## SnZnPt [Pnma, orthorhombic]
r²SCAN+rVV10 results
net magnetization: 0.00 Bohr magnetons per atom

## Cu8Li15Sb6 [R-3m, rhombohedral]
r2SCAN results
net magnetization: 0.00 Bohr magnetons per atom

## PbCaBr4 [Fdd2, orthorhombic]
optB86b-vdW results
net magnetization: 0.00 Bohr magnetons per atom

## Cs2PdI6 [I4/mmm]
r²SCAN+rVV10 results
net magnetization: 0.00 Bohr magnetons per atom

## ScTaNi2Si2 [Pmn21]
r2SCAN results
net magnetization: 0.00 Bohr magnetons per atom

## double perovskite AuAgCs2Cl6 [I4/mmm, tetragonal]
optB86b-vdW results
net magnetization: 0.00 Bohr magnetons per atom

## K2Ra [P63/mmc]
r2SCAN results
net magnetization: 0.09 Bohr magnetons per atom

## AgNO3·H2O [C2, monoclinic]
r²SCAN+rVV10 results
net magnetization: 0.00 Bohr magnetons per atom